Simulation summary

We ran r2SCAN on a cobalt atom occupying a nickel lattice site (Co_Ni) (site 1 of 3) in hexagonal Ni7Ge [P-6m2] (2.38% Co) and found that its electronic density of states near the Fermi level (within about 0.4 eV) is 1.080 states/eV per atom, its spin polarisation of the electronic states near the Fermi level is -62.68 %, its total spin magnetic moment of the cell is 24.37 μB and its maximum atom-resolved spin moment is 2.128 μB.
We ran HSE06 on tetragonal NiAuSn4 [P4/mmm] and found that its computed band gap is 0.00 eV.
When a scandium atom occupying a hafnium lattice site (Sc_Hf) in rhombohedral Hf2Mn3Ga [R-3m] (1 in 8) is calculated with SOGGA, the substitution energy is 0.32 eV.
We ran r2SCAN on a neutral Cu-on-Ag antisite (site 1 of 4) in Ag7Cu [P-1] (24-atom cell, Cu-rich) and found that its defect formation energy is 0.41 eV.
When ScTi4Rh5 [P4/mmm] is calculated with AM05, the electronic density of states near the Fermi level (within about 0.4 eV) is 1.091 states/eV per atom.
We ran HSE06 on tetragonal Sn2Si3 [I-4m2] and found that its computed largest E_g near the Fermi energy is 0.665 eV and its computed gap between the highest occupied and lowest unoccupied levels is 0.665 eV.
We ran PET-OMat-S (machine-learned potential) on K2In3 [I4/mmm] and found that its formation enthalpy is -0.12 eV/atom.
When monoclinic Hf2Te3Se5 [Pm] is calculated with r²SCAN-L, the electronic density of states near the Fermi level (within about 0.4 eV) is 0.151 states/eV per atom and the enthalpy of mixing ΔH_mix from the P4/mcc end members HfTe4 and HfSe4 is -1.835 meV per atom.
We ran PBEsol on neutral antisite gold on the indium sublattice (Au_In) (10-fold site) in orthorhombic AuAg4In7 [Amm2] (24-atom cell) and found that its electronic density of states near the Fermi level (within about 0.4 eV) is 0.367 states/eV per atom.
When a (100)-oriented surface of orthorhombic PdAg3 [Pmmn] (11.6 Å film) is calculated with PBEsol, the surface formation energy is 1.14 J/m².
When the (11-20) surface of V4InC2Sb [P-6m2] (6.1 Å film) is calculated with PBEsol, the electronic density of states near the Fermi level (within about 0.2 eV) is 0.969 states/eV per atom.
When triclinic ZrTaSi2C4 [P1] is calculated with PBEsol, the electronic density of states near the Fermi level (within about 0.4 eV) is 0.253 states/eV per atom and the enthalpy of mixing ΔH_mix from the Cm end members TaSiC2 and ZrSiC2 is -9.998 meV per atom.
We ran BEEF-vdW on MnCuGa [P63/mmc] and found that its net spin moment is 1.05 μB per atom.
When monoclinic BaSrGa2F10 [C2] is calculated with LDA (remark: doubtful: it includes the strain energy of another functional's geometry), the enthalpy of mixing ΔH_mix from the C2/c end members SrGaF5 and BaGaF5 is 2.430 meV per atom.
We ran LDA on a (100)-oriented surface of orthorhombic CsLi2Sb [Pmmn] (4.8 Å film) and found that its E_vac − E_VBM is 2.47 eV.
We ran rev-vdW-DF2 on trigonal La6SbAs2Br6 [P-31m] and found that its formation enthalpy is -1.90 eV/atom.
When a (101)-oriented surface of tetragonal La2Ta2O5Se2 [I4/mmm] (12.0 Å film) is calculated with r2SCAN, the surface formation energy is 0.91 J/m².
We ran r2SCAN on a neutral missing platinum atom (Va_Pt) (site 3 of 4) in tetragonal V2Pt9Zn [P4/mmm] (48-atom cell) and found that its average outward movement of the atoms coordinating the defect site is -0.068 Å and its largest host-atom relaxation distance is 0.094 Å.
We ran PBEsol on trigonal La2S2Po [P-3m1] and found that its K_0 is 57 GPa.
When orthorhombic BaSc2HfO6 [Pmc2_1] is calculated with HSE12, the computed largest E_g near the Fermi energy is 5.718 eV and the computed gap between the highest occupied and lowest unoccupied levels is 5.718 eV.
When a (110)-oriented surface of tetragonal Ti2MoMn3 [P4/mmm] (8.3 Å film) is calculated with PBEsol, the workfunction is 4.69 eV.
We ran r2SCAN on a (101)-oriented surface of tetragonal La2PdGa10 [I4/mmm] (4.3 Å film) and found that its workfunction is 4.05 eV.
We ran WC on Sb substituting for As in Sc4GeAsTe2 [P2/m] (1 in 4) and found that its electronic density of states near the Fermi level (within about 0.4 eV) is 0.365 states/eV per atom.
When monoclinic Sc4InAlN6 [Pm] is calculated with r2SCAN, the lattice parameter a is 5.458 Å, the lattice constant b is 3.170 Å and the unit-cell parameter c is 7.752 Å.
We ran revTPSS on As substituting for Ta in ferroelectric LiTaO3 [R3c] (1 in 8) (remark: doubtful: it includes the strain energy of another functional's geometry) and found that its substitution energy is 6.20 eV.
When tetragonal CaRuNiGa2 [I-4m2] is calculated with MACE-MPA-0 (machine-learned potential), the K_0 is 71 GPa.
We ran PET-MAD-S 1.6 (machine-learned potential) on Pd substituting for Ir (site 2 of 5) in Hf3VIr12 [P4/mmm] (1 in 24) and found that its substitution energy is 0.57 eV.
When the (010) surface of YPdGa2 [Cmcm] (15.0 Å film) is calculated with vdW-DF2 (remark: doubtful: it includes the strain energy of another functional's geometry), the surface formation energy is 0.91 J/m².
We ran HSE06 on orthorhombic Sr2Au3Sn4Ge [C222] and found that its electronic density of states near the Fermi level (within about 0.4 eV) is 0.295 states/eV per atom.
When a neutral N interstitial in Ti8N4O [P-4m2] (26-atom cell) is calculated with r2SCAN, the electronic density of states near the Fermi level (within about 0.4 eV) is 0.544 states/eV per atom.
We ran HISS on a (110)-oriented surface of orthorhombic V3SiC [Cmcm] (5.8 Å film) and found that its workfunction is 3.52 eV.
We ran r2SCAN on a (010)-oriented surface of orthorhombic BaAu2SnS4 [I222] (7.7 Å film) and found that its CBM depth below vacuum is 4.01 eV.